Crystal & Case & Method & Remark & Change in adsorption energy from the clean surface (positive if weaker) [eV] \\
\hline
atomic H adsorbed on Ru(0001) precovered with 1.3 dmpd per nm² & 1.59 nm² cell, dmpd: 2,4-dimethylpentadienyl & r2SCAN+rVV10//rev-vdW-DF2 & the same calculation in rev-vdW-DF2 missed its lab check on clean surfaces; the clean surface's cell may differ in width & 0.06 \\
H2 adsorbed on Mo(110) precovered with 12.5 CO per nm² & 1.12 nm² cell & rev-vdW-DF2 & this method missed its lab check on clean surfaces; it may split as it lands; it binds differently on the clean surface & 0.36 \\